Simulation summary

We ran DFT-r2SCAN on monoclinic PbVO2(PO4) (P21/c) and found that its K/G is 2.45, its longitudinal sound velocity is 4.70 km s⁻¹, its sound velocity vT (shear mode) is 2.42 km s⁻¹, its Debye velocity is 2.71 km s⁻¹, its Debye temperature TD is 344 K and its minimum lattice thermal conductivity is 0.96 W/m·K.
When cubic Zr3Ga (Pm-3n) is calculated with DFT-r2SCAN, the total magnetic moment per atom is 0.1 μB/atom.